* P on W's site in amorphous WSi2, mean over sites: PBEsol on r2SCAN geometries (remark: not checked against measurements; a learned potential made the glass) substitution energy (against bulk P and bulk W) 1.22 eV
* amorphous In-Ga-Zn-O (In:Ga:Zn = 1:1:4), Zn atom (bonded to 5 O; 3.40 Å from the defect) at an O vacancy holding one H (charge -1; as H on metal; the missing O was bonded to 1 Ga and 2 Zn; nearest metals Ga at 1.6 Å, Zn at 1.7 Å, Zn at 2.3 Å, Zn at 3.1 Å and Zn at 3.2 Å): LAK on r2SCAN geometries (remark: such values missed their lab check; a learned potential made the glass; metals trap two of the electrons, and in HSE06 such forms are almost never as stable as charge +1) quadrupole coupling C_Q of ⁶⁷Zn -20.3 MHz
* amorphous Ru65W35, melt-quenched: r2SCAN on PBEsol geometries (remark: a learned potential made the glass) density of states at the Fermi level 0.80 states/(eV atom)
* gaseous GeMe3(CF3), name: trimethyl(trifluoromethyl)germane: binary-encounter-Bethe (BEB) theory on G0W0 levels//ωB97X-D3(BJ) (remark: not checked against measurements) total electron-impact ionization cross section at 12 eV 0.218 Å², total electron-impact ionization cross section at 15 eV 1.22 Å², total electron-impact ionization cross section at 20 eV 4.64 Å², total electron-impact ionization cross section at 30 eV 10.3 Å², total electron-impact ionization cross section at 50 eV 15.5 Å², total electron-impact ionization cross section at 70 eV 17.0 Å²
* amorphous In-Zn oxide (In:Zn = 2:1), O atom (bonded to 3 In and 1 Zn; 2.55 Å from the defect) at an O vacancy holding one H (charge -1; as H on metal; the missing O was bonded to 3 In; nearest metals In at 1.9 Å, In at 2.0 Å, In at 2.7 Å, Zn at 3.0 Å and Zn at 3.1 Å): HSE06 on r2SCAN geometries (remark: such values missed their lab check; a learned potential made the glass; it may ionize in a larger cell; metals trap two of the electrons, and in HSE06 such forms are almost never as stable as charge +1) quadrupole coupling C_Q of ¹⁷O 4.92 MHz
* HfO2/SiO2 on Si0.75Ge0.25(001) pseudomorphically strained to Si, Si atom (bonded to 3 Si at 2.35 to 2.37 Å and 1 Ge at 2.39 Å; 3.9 Å from the defect's centre; 7.3 Å into the Si0.75Ge0.25 from the Si0.75Ge0.25/SiO2 interface at the channel's upper face) at a Si vacancy (charge 0; spin moment 2 μB; 7.3 Å into the Si0.75Ge0.25 from the Si0.75Ge0.25/SiO2 interface at the channel's upper face) in a stack: PBEsol ΔSCF on HSE06 geometries (remark: atoms' shifts narrowly missed their lab check; one small model of the interface; the alloy is an ordered stand-in; the mean of any spin-split line; the frozen core made Si's shifts 12% too large in test molecules) core-level Si 2p binding-energy shift (relative to the same atom without the defect) -0.16 eV
* Nb (Im-3m), (Ta(Nb)–Va(Nb)) defect complex, lowest-energy state along the hop path: RPBE (remark: the same calculation in PBEsol missed its lab check) relaxation volume -7.6 Å³
* bare GaN(10-10), surface Ga atom (bonded to 3 N, and to F of the adsorbate; 0.1 Å below the adsorbate-free surface's top heavy atom) beside intact adsorbed BF3, coverage 1.01 per nm²: r2SCAN ΔSCF on r2SCAN+rVV10 geometries (remark: its lab check passed, but had no case like this; partly dissociated, with a bond stretched by over 18%; its calibration, in a metal, may not carry over) core-level Ga 2p3/2 binding energy (from the vacuum level of the adsorbate-free surface, calibrated to one measured line) 1122.03 eV
* Si2Zr (Cmcm), Ar bound to the Si vacancy, minimum-energy site among the crystallographically distinct Si positions: RPBE on rescaled r2SCAN geometries (remark: not checked against measurements; includes the vacancy's move to another kind of site) log10 of the vacancies per host atom needed to trap half of the Ar (100 °C) -49.0, log10 of the vacancies per host atom needed to trap half of the Ar (400 °C) -27.3, log10 of the vacancies per host atom needed to trap half of the Ar (800 °C) -17.3
* gaseous Pt(NH2)3F3: ωB97X-D3(BJ) (remark: spin-contaminated) dipole moment 3.74 D
* tetragonal O3SrTi (I4/mcm), Rh(Ti) defect, M_tot = 3 μ_B at q = +2, M_tot = 2 μ_B at q = +1: HSE06 hybrid DFT (remark: depends on the cell's size; may include a distortion of the host itself; such values missed their lab check) emission width at 0 K (electron capture at charge +2) 0.51 eV
* AlH(CH3)I adsorbed on Al/Cu-terminated η2-CuAl(001) (axes b < c < a): detailed balance with unit sticking on r2SCAN+rVV10//rev-vdW-DF2 (remark: the same calculation in rev-vdW-DF2 missed its lab check on binding energies) log10 of the desorption rate constant in s⁻¹ (200 °C) -6.5, log10 of the desorption rate constant in s⁻¹ (300 °C) -2.3, log10 of the desorption rate constant in s⁻¹ (400 °C) 0.6
* amorphous HfO2 with 6.7 OH groups/nm², C atom (in C12H29N3Ta; bonded to 3 H and C; one of 7 alike) of the adsorbed product of the step O-H* + Ta(NtBu)(NEt2)3 → O-Ta(NtBu)(NEt2)2* + HNEt2, coverage = 0.84/nm2: r2SCAN on r2SCAN+rVV10 geometries (remark: one small patch, and a learned potential made the glass; the product may have lower forms) Bader charge of C (ground state) 0.05 e, Bader charge of C (with the core hole, counting its charge) -1.08 e, adsorbate's gain of Bader electrons with the core hole (which overstates the charge transfer) 0.09, range of the initial-state C 1s shifts over the like atoms (highest less lowest) 0.61 eV
* HfF4(100), ligand transfer F* + SiCl3(CH3) → Cl* + SiFCl2(CH3), which hands Cl to a top Hf atom (originally bonded to 6 F), 1.52 nm² cell: transition-state theory on rev-vdW-DF2//r2SCAN+rVV10 (remark: r2SCAN+rVV10 missed its lab check on barriers) log10 of the rate of crossing the barrier in s⁻¹ (from the gas at 1 Torr, per free site, 150 °C) -4.2, log10 of the rate of crossing the barrier in s⁻¹ (from the gas at 1 Torr, per free site, 250 °C) -3.4, log10 of the rate of crossing the barrier in s⁻¹ (from the gas at 1 Torr, per free site, 350 °C) -2.8, log10 of the rate constant of crossing the barrier in s⁻¹ (from the adsorbed state, 150 °C) 2.4, log10 of the rate constant of crossing the barrier in s⁻¹ (from the adsorbed state, 250 °C) 4.2, log10 of the rate constant of crossing the barrier in s⁻¹ (from the adsorbed state, 350 °C) 5.4
* amorphous Al2O3 with 7.2 OH per nm², reaction O-H* + TiCl4 → O-TiCl3* + HCl (first ligand exchange), 1.11 nm² cell: RPBE//r2SCAN+rVV10 (remark: not checked against measurements; one patch of a glass that a learned potential made; other bonds change too) reaction energy (from the separated reactants to the separated products) -0.23 eV, reaction energy (from the separated reactants to the adsorbed products, before desorption) -0.06 eV, desorption energy of the gaseous product -0.17 eV
* freestanding ZrO2 membrane with (001) faces and 6 cation layers, derived from the tetragonal P42/nmc polymorph, planes indexed in a 3.6 Å × 3.6 Å × 5.2 Å cell, 3 O → 2 N exchanges at a coverage of 1 per 26 Å² cell on each face: r2SCAN on r2SCAN+rVV10 geometries (remark: not checked against measurements; the bare film is only metastable; it may have no barrier to the lower form; only metastable) energy change from the bare film (per 3 O replaced by 2 N, taking up NH3 and giving off H2O, negative if favorable) 6.353 eV
* AlH3(N(CH3)3) adsorbed on Al/Rh-terminated RhAl(110) precovered with 5.9 Cl per nm², surface cell area 1.01 nm²: rev-vdW-DF2 (remark: this method missed its lab check on clean surfaces; the layer rearranges into a higher form than its reference, and a lower one may exist) adsorption energy (negative if bound) -2.84 eV
* O vacancy near the o-HfO2(100)/a-SiO2 interface, o-HfO2, d = 5.8 Å from interface 1, 3 Hf neighbours: HSE06 hybrid DFT (remark: one site in one model; this method missed its lab check) isotropic Hf-177 hyperfine coupling of the atom with the most spin (charge state +1) 174.6 MHz
* ligand substitution in water ([Bi(C2O4)(H2O)6]⁺ + C2O4²⁻ ⇄ [Bi(C2O4)2(H2O)3]⁻ + 3 H2O), ligand, in any protonation state: oxalate: PBE0-D3(BJ)/SMD//B3LYP-D4 with no outer waters (remark: the same calculation in ωB97M-V/SMD missed its lab check; the method's mean absolute error on like measurements is 10.0 log units) log10 of the binding constant at 25 °C 15.7
* bare rutile SnO2(110), ordered monolayer of the carboxylic acid C5H10O2 (R-COOH → RCOO* + H*, R = butyl, H* on a surface anion): optB88-vdW on rev-vdW-DF2 geometries (remark: not checked against measurements; sensitive to the slab's thickness; a small difference, which magnifies errors; at one density or more, not every molecule is bonded to the surface; at one density or more, protons moved, so the layer isn't quite the equation's product) reaction energy per added molecule (on going from 3.11 to 4.66 per nm², negative if favourable) -1.2 eV
* interstitial hydrogen near the interface between SiO2 and Si(001), depth of 0.6 Å in amorphous SiO2 from interface 1, 2 Si neighbor(s) in charge state +1, 1 Si neighbor(s) in charge state -1: HISS (remark: one site in one model; a metastable level in HSE06; its rebonding leaves an atom further out short of a bond; its depth differs with its charge; the same calculation in HSE06 missed its lab check) transition level above valence band of Si (+1/0) 1.13 eV
* cubic O3Y2, (Al(Y)–Ge(Y)) defect complex, charge +1, C1 symmetry, local vibrational mode: the only one found about its light atoms, mostly of atoms other than the defect's Al: HSE06 at r2SCAN's lattice (remark: its lab check passed, but had no case like this; may lie within the host's longitudinal optical band) harmonic wavenumber 638 cm-1
* wurtzite AlN, (Ca(Al)–Hf(Al)) defect complex, charge +1, spin 1/2, about C1 symmetry, nucleus: Hf with 4 N at 1.98 to 2.05 Å, part of the defect, 4.74 Å from the atom with the most spin: HSE06 hybrid DFT (remark: the isotropic part lacks core polarization) principal ¹⁷⁷Hf hyperfine value (smallest in size) 0.00 MHz, principal ¹⁷⁷Hf hyperfine value (middle in size) -0.05 MHz, principal ¹⁷⁷Hf hyperfine value (largest in size) -0.11 MHz
* Ga on As's site near the interface of HfO2 on GaAs(110), 5.2 Å into the GaAs from interface 1, the upper (110) face of GaAs against HfO2, at a site bonded to 4 Ga, Fermi level at the VBM of GaAs, against α-Ga and grey As: HSE06 hybrid DFT (remark: one site in one model; its depth differs with its charge; a hybrid's energy for a metal is a doubtful reference; not checked against measurements) formation energy (charge +2) 2.66 eV
* SiH3N(CH3)2* → N(CH3)2* + SiH3* step on Si-terminated C54 TiSi2(111) at an I pre-coverage of 5.9 nm⁻², surface cell area 1.36 nm²: rev-vdW-DF2 (remark: this method missed its lab check on clean surfaces' barriers; an adsorbed state may be short-lived; the layer has a lower arrangement that the search missed; the surface itself rearranges) activation barrier from the adsorbed reactant 0.53 eV
* amorphous In-Ga-Zn-O (In:Ga:Zn = 10:1:1), Ga atom (bonded to 4 O at 1.82 to 1.87 Å), quenched structure 7, no defects: LAK on r2SCAN geometries (remark: such values missed their lab check; a learned potential made the glass) quadrupole coupling C_Q of ⁷¹Ga -11.0 MHz
* gaseous thd, name: the neutral radical of the 2,2,6,6-tetramethyl-3,5-heptanedionato ligand: G0W0@ωB97X-D3(BJ)//ωB97X-D3(BJ) (remark: not checked against measurements) binding energy of occupied level 31 (counted from the highest, with levels of like energy grouped) 32.0 eV
* reaction H2* → 2 H* on Si-terminated TaSi2(10-12) precovered with 15.7 H per nm², surface cell area 1.53 nm²: r2SCAN+rVV10//rev-vdW-DF2 (remark: the same calculation in rev-vdW-DF2 missed its lab check on clean surfaces' barriers; the surface itself rearranges; the layer rearranges into a lower form than its reference; the layer has a lower arrangement that the search missed; counts from the reactant's rearranged layer; the search may have missed a lower arrangement of the layer; DFT didn't follow the whole path) activation barrier from the adsorbed reactant 0.95 eV
* MgO:Cd (rock salt, 1 Cd_Mg in 16 f.u.), σ = 0, SG Im-3m, axes labelled so that apc ≤ bpc ≤ cpc: r2SCAN+rVV10 (remark: not checked against measurements) lattice constant a 4.230 Å, lattice constant b 4.230 Å, lattice constant c 4.230 Å, volume per formula unit 18.92 Å³
* initially clean ZrN(100) after adsorption of 19.1 Cl atoms per nm², reaction HCl(g) → Cl(surface) + 1/2 H2(g), 0.84 nm² surface cell: rev-vdW-DF2//r2SCAN+rVV10 (remark: not checked against measurements; a rebuilt layer, which a real surface needn't reach; its electronic state is in doubt; the slab may be too thin) mean reaction energy (from zero up to this coverage) -1.26 eV
* clean (10-10)-oriented InN surface, reaction Ga(C2H5)3(g) → Ga(C2H5)2* + C2H5* (dissociative adsorption; Ga(C2H5)2 goes to the N atom and C2H5 to the In atom) at two bonded surface atoms (bare In and bare N), 1.61 nm² surface cell: HSE06-D3(BJ)//r2SCAN+rVV10 (remark: r2SCAN+rVV10 missed its lab check on barriers) activation barrier (from the adsorbed state) 0.07 eV, transition-state energy (relative to the separated reactants) -2.29 eV, reverse barrier 0.78 eV
* Al3Nb (I4/mmm), Os diffusing by the vacancy mechanism, occupying the Al lattice site, associated with a missing Al atom: RPBE on r2SCAN geometries (remark: not checked against measurements) solute-vacancy binding energy (positive if they attract) 0.11 eV